Calculated properties

| crystal | symmetry | case | theory | remark | segregation energy per Co atom from the bulk to the relaxed fracture surface (negative for an embrittler) [eV] | relative change in relaxed work of separation with respect to the pure crystal [%] |
|---|---|---|---|---|---|---|
| Rh | Fm-3m, no. 225 | cleavage along a (111) plane doped with Co at Rh sites, Co coverage 4.0 atoms nm⁻² or 1 per 4 primitive 1×1 cells, no net cell charge, cleavage through a 2.19 Å interlayer gap | r²SCAN+rVV10 on r²SCAN geometries | the same calculation in r2SCAN missed its lab check; r2SCAN probably overstates the clean faces' magnetism | -0.11 | -1.4 |